Computed values

revPBE+D3(BJ) predicts that a neutral C interstitial in Na2Sr2CS (P-6) (36-atom cell) (remark: doubtful) has a net spin magnetisation per cell of 0.444 μ_B and a highest spin moment of any atom of 0.162 μ_B. DFT (PBE) gives monoclinic AlGaO<sub>3</sub> an average volume per atom of 10 Å³/atom. HSE06@PBE gives Cd<sub>2</sub>SSe (No. 156) a computed largest E<sub>g</sub> near the Fermi energy of 1.691 eV and a computed HOMO-LUMO energy gap ΔE<sub>HL</sub> of 1.691 eV. DFT (PBE) predicts that the (010) surface of Li3Al2GaO6 (C2/m) (8.5 Å film) has a computed bandgap energy of 3.5 eV. revPBE+D3(BJ) predicts that a neutral In vacancy in InGa3P4 (R3m) (32-atom cell) (remark: doubtful: the moment doesn't fit the electron count, so bands are partly filled on this k-mesh) has a net spin magnetisation per cell of 0.626 μ_B and a highest spin moment of any atom of 0.333 μ_B. HSE06@PBE gives the (111) K<sub>2</sub>Te surface (No. 225) (film 19.0 angstroms in thickness) a computed bandgap energy of 2.8 eV. MACE-MPA-0 (machine-learned potential) gives the (010) SnSiO<sub>4</sub> surface (No. 65) (film 13.0 angstroms in thickness) an E<sub>surf</sub> of 1.1 J/m2. DFT (r2SCAN) gives Al6SbAs4P (Cm) a polycrystalline shear wave velocity of 3.420 km/s and a Debye temperature from elastic wave velocities of 395.3 K. DFT (PBEsol) predicts that NbWS2Se2 (Pm) (remark: doubtful: it includes the strain energy of another functional's geometry) has a formation energy of -0.9 eV per atom. DFT (PBEsol) predicts that Zr<sub>2</sub>VN<sub>3</sub> (No. 164) (remark: doubtful) has a density of states N(E) averaged over approximately E<sub>F</sub> ± 0.4 eV of 0.534 states/eV per atom, a polycrystalline shear modulus in the Voigt-Reuss-Hill approximation of 158.3 GPa, an isotropic Young's modulus in the Voigt–Reuss–Hill (VRH) scheme of 399.8 GPa, a C<sub>11</sub> of 468.3 GPa, a C<sub>12</sub> of 157.6 GPa and a C<sub>13</sub> of 206.8 GPa. DFT (PBEsol) predicts that the (010) surface of KCO2 (Pbam) (11.1 Å film) (remark: doubtful: it includes the strain energy of another functional's geometry) has an E<sub>surf</sub> of 1.5 J/m2. PET-MAD-S 1.6 (machine-learned potential) predicts that NbMoCN (P63mc) (remark: without LO-TO splitting) has a highest phonon wavenumber at q = 0 (without LO–TO splitting) of 645 cm^-1. DFT (r2SCAN) predicts that the Se<sub>i</sub>[0] defect in Cd<sub>3</sub>HgS<sub>3</sub>Se (No. 156) (pure-element reservoirs, 32-atom supercell) has an E<sub>form</sub> of 1.4 eV. WC predicts that the (100) Mg<sub>3</sub>F<sub>2</sub>Br<sub>4</sub> surface (No. 139) (film 3.9 angstroms in thickness) has an electron affinity χ of 3.9 eV. DFT (PBEsol) predicts that ferroelectric LiNbO<sub>3</sub> has a mean electronic dielectric constant ε<sub>∞</sub> of 5.484, a directionally averaged long-wavelength refractive index of 2.342 and a birefringence (n<sub>e</sub> − n<sub>o</sub>) of -0.036. In experiments on it, the electronic permittivity is 4.5 (single crystal, at 1060 nm, square of refractive index at 1.06 um), the refractive index is 2.29 (single crystal, at 633 nm, listed as n0) and the size of the birefringence is 0.0919 (single crystal, at 600 nm). DFT (PBE) predicts that SnGeSi<sub>4</sub>O<sub>12</sub> (No. 21) (remark: doubtful: it includes the strain energy of another functional's geometry) has a formation energy of -2.2 eV per atom.